Q: What does r²SCAN+rVV10 give for Ir2Si(010) covered by Nb3Pt(110)?
A: The work of separation (WoS) is 5.34 J/m², the minimum distance across the interface d_min is 2.66 angstrom and the Φ(film) − Φ(substrate) is -1.17 eV.

Q: What does r²SCAN+rVV10 give for Im-3m Li(110) on Cmcm YGe3(021)?
A: The work of separation (WoS) is 1.78 J/m², the minimum distance across the interface d_min is 2.47 angstrom and the Φ(film) − Φ(substrate) is -1.19 eV.

Task: estimate the r²SCAN+rVV10 result for Ge4As2Te7(0001) covered by RbDyO2(0001).
Answer: work of separation (WoS) 0.317 J/m², minimum distance across the interface d_min 3.75 angstrom and interface dipole barrier -2.56 eV

Task: estimate the r²SCAN+rVV10 result for GdAlO3(001) covered by Ir(110) (remark: this method failed a lab check: work of separation).
Answer: work of separation (WoS) 2.18 J/m²